revTPSS predicts that TiCu$_3$Al$_8$ in C222, no. 21 has a calculated band-gap energy of 0.00 eV.
DFT-HSE06 predicts that TiBiO$_3$ in Pm$\bar{3}$m, no. 221 has a calculated band-gap energy of 0.00 eV.
PBEsol+DMFT predicts that BaPbRhGe$_2$ in I4mm, no. 107 has a calculated band-gap energy of 0.00 eV.
DFT-PBEsol predicts that Na$_2$HF in P4/mmm, no. 123 has a calculated band-gap energy of 3.43 eV.
DFT-PBEsol gives AlB$_2$N$_2$As in P3m1, no. 156 a calculated band-gap energy of 0.00 eV.
sX-LDA gives K$_5$PtCuO$_2$ in P4/mmm, no. 123 a calculated band-gap energy of 0.80 eV.
PBEsol+DMFT gives Co$_3$Ir$_2$Si$_5$ in C2/m, no. 12 ([100] axis strained uniaxially by -0.8%) a calculated band-gap energy of 0.00 eV.
MS0 gives In$_2$Al$_3$N$_3$P$_2$ in R3m, no. 160 a calculated band-gap energy of 0.00 eV.